crystal; symmetry; case; functional; substitution energy [eV]
TaIr; Pmma; Mn substituting for Ir (site 1 of 2), 1 in 12; r2SCAN; 2.01
B1 Mg3 N3; #123; beryllium on the boron site (Be_B), sublattice concentration 1/8; HSE06; 1.36